First-principles data

## bare Ta(110) surface, surface Ta atom (bonded to 10 Ta, and to C and O of the adsorbate; 0.1 Å above the adsorbate-free surface's top heavy atom; one of 3 alike) beside reacted CO2 (split into CO (on Ta) and O (on Ta)), adsorption density 0.81 nm⁻²
r2SCAN on r2SCAN+rVV10 geometries results
remark: other products may be lower
net Bader charge of the tantalum atom in the ground state: 0.32 e
final-state Bader charge of Ta, including the core-hole charge: -0.37 e
initial-state Ta 4f7/2 CLS range over like atoms (max − min): 0.16 eV